{"formula": "chalcopyrite AuInTe2", "xc": "B3LYP", "volume [Å³/atom]": 35.4}
{"formula": "CsMg4PAs2", "sg": "P4/mmm", "case": "at 3 GPa", "xc": "MACE-MPA-0 (machine-learned potential)", "volume [Å³/atom]": 24.0}
{"formula": "Ba6ZrSe8", "sg": "Fm-3m", "xc": "GGA-PBEsol", "volume [Å³/atom]": 35.4}
{"formula": "Lu4N2S2Se", "sg": "C2/m", "xc": "PET-MAD-S 1.6 (machine-learned potential)", "volume [Å³/atom]": 20.3}